Simulation summary

- Zn-kapellasite (Cu3Zn(OH)6Cl2): r²SCAN+rVV10 electron DOS mass mde 6.2 mₑ, 300 K effective density of conduction-band states NC 3.8e+20 cm⁻³, energy of the next same-spin conduction band above the lowest conduction band 0.21 eV, energy separation to the opposite-spin conduction band minimum 2.01 eV, mh* 2.5 mₑ, hole DOS effective mass 2.7 mₑ
- Sc2Pt4Al3 (Cmce, no. 64): r2SCAN meta-GGA main component Vzz of the EFG tensor at Sc 1.43 ×10²¹ V/m², electric field gradient asymmetry η at the scandium nucleus 0.88, unsigned quadrupole coupling constant (QCC) of Sc 7.61 MHz, max. NQR freq. (Sc) 1.49 MHz
- CuAuSe3S (P21/m): r²SCAN + spin-orbit coupling valence-band spin-splitting energy 0.00 meV, linear-in-k valence-band spin-splitting parameter 0.00 eV Å, conduction-electron spin splitting 0.00 meV, spin-splitting coefficient α for conduction electrons 0.00 eV Å
- Mg14CoBi (P-6m2): r2SCAN meta-GGA NN Mg–Co separation 2.98 Å, NN Mg–Mg separation 3.02 Å, NN Mg–Bi separation 3.15 Å
- Y6SnSb2Te3 (C2/m, no. 12): r²SCAN+rVV10 electron occupation of the 5p subshell per tellurium atom 4.6, centroid of the occupied Te 5p PDOS (EF = 0) -4.28 eV
- Ca2MgAl2Si3O12 (P-1, no. 2): r2SCAN meta-GGA main component Vzz of the EFG tensor at Mg -0.25 ×10²¹ V/m², electric field gradient asymmetry η at the magnesium nucleus 0.25, unsigned quadrupole coupling constant (QCC) of Mg 1.19 MHz, max. NQR freq. (Mg) 0.354 MHz
- MgZr3C (Pm-3m): r2SCAN meta-GGA shear modulus of elasticity 89.1 GPa, E 216 GPa, Poisson's ratio 0.21, mass density 5.30 g/cm³, bulk modulus 125 GPa, Ranganathan–Ostoja-Starzewski anisotropy index 0.08
- Ba2ThTiS6 (C2/m, no. 12): r²SCAN+rVV10 electron DOS mass mde 1.9 mₑ, 300 K effective density of conduction-band states NC 6.7e+19 cm⁻³, energy separation to the next conduction band 0.05 eV, mh* 1.2 mₑ, hole DOS effective mass 2.1 mₑ, effective DOS Nv (T = 300 K) 7.4e+19 cm⁻³
- SrAu6Si (R-3m, no. 166): r2SCAN meta-GGA L* 83, a* -1, CIE b* 4, CIELAB chroma C* 4
- LaMgAu4Ga2 (R-3m, no. 166): r2SCAN meta-GGA D(EF) 0.36 per eV per atom
- CaAu2GeSe2S2 (C2, no. 5): r²SCAN+rVV10 hydrostatic pressure coefficient of the energy gap -186 meV/GPa, calculated change in band gap per unit volumetric strain 5.02 eV, calculated aV (lowest direct gap) 4.55 eV, bulk modulus 27.0 GPa
- MnFeNiAl (F-43m): r2SCAN meta-GGA real part of the dielectric function at 633 nm 3.5, absorptive part ε2 of the complex permittivity for 633 nm light 24
- Co2SnGe (P21/c, no. 14): r2SCAN meta-GGA second-order elastic constant C46 -1.4 GPa
- PdRhIrS4 (Imma): r2SCAN meta-GGA D(EF) 0.59 per eV per atom
- HfFe3Ge2 (P63/mmc, no. 194): r2SCAN meta-GGA main component Vzz of the EFG tensor at Hf -13.1 ×10²¹ V/m², electric field gradient asymmetry η at the hafnium nucleus 0.00, unsigned quadrupole coupling constant (QCC) of Hf 1068 MHz, max. NQR freq. (Hf) 229 MHz, main component Vzz of the EFG tensor at Ge 3.86 ×10²¹ V/m², electric field gradient asymmetry η at the germanium nucleus 0.00
- Sr3Pd7Cu2 (R-3m, no. 166): r2SCAN meta-GGA second-order elastic constant C11 154 GPa, second-order elastic constant C12 76.7 GPa, second-order elastic constant C13 68.4 GPa, second-order elastic constant C33 165 GPa, second-order elastic constant C44 35.5 GPa, second-order elastic constant C14 9.3 GPa
- IrSiTe (P21/c, no. 14): r²SCAN shifted to the HSE06 gap RI at 589 nm (close to the ab-plane normal) 4.53, n (λ = 589 nm, E at 10° to a) 4.93, refractive index for 589 nm light polarised parallel to the b-axis 5.14
- Sc4Pd3Sn (R-3m): r2SCAN meta-GGA average partial charge on scandium by Bader partitioning 1.55 e, average partial charge on palladium by Bader partitioning -1.66 e, average partial charge on tin by Bader partitioning -1.21 e
- RbBe2(BO3)F2 (R-3c): r²SCAN shifted to the HSE06 gap zero-frequency electronic refractive index 1.47, electronic dielectric constant 2.15, refractive index at 589 nm 1.47, optical birefringence (λ → ∞) 0.041, Δn(589 nm) 0.043, Abbe number 100 [experiment: RbBe2(BO3)F2 (R32): size of the birefringence 0.073 (at 694.3 nm)]
- Cs2CaMnF6 (Fm-3m): r²SCAN+U electron occupation of the 5p subshell per cesium atom 5.9, band center ε_5p − E_VBM of occupied Cs states -6.82 eV, electron occupation of the 3d subshell per manganese atom 5.1, band center ε_3d − E_VBM of occupied Mn states -1.59 eV, electron occupation of the 2p subshell per fluorine atom 5.8, band center ε_2p − E_VBM of occupied F states -3.49 eV
- Na2BeB2O5 (C2/c): HSE06 hybrid DFT calculated Eg^dir 6.81 eV, calculated band-gap energy (incl. SOC) 6.76 eV
- Sc3Mn2Co7 (R-3m, no. 166): r2SCAN meta-GGA product of resistivity and electron mean free path along the least favourable axis 20.8 ×10⁻¹⁶ Ω m², transport spin polarization 35 %
- CaScSb (P4/nmm, no. 129): r²SCAN+rVV10 average Bader volume of Ca 15.6 Å3, average Bader volume of Sc 17.8 Å3, average Bader volume of Sb 47.6 Å3
- SrMg2(AsO4)2 (P-1, no. 2): r2SCAN meta-GGA shear modulus of elasticity 39.4 GPa, E 98.7 GPa, Poisson's ratio 0.25, mass density 4.12 g/cm³, bulk modulus 56.9 GPa, Ranganathan–Ostoja-Starzewski anisotropy index 1.6